First-principles data

Hf$_{2}$NbO$_{8}$Ti (Pmm2, no. 25) by r²SCAN => lattice parameter along the a axis 3.902 Å, lattice constant b 4.002 Å, lattice parameter c 9.922 Å
beta-MoB2 (R-3m), Pb substituting for Mo, 1 in 8 by r²SCAN => substitution energy E$_{sub}$ 7.39 eV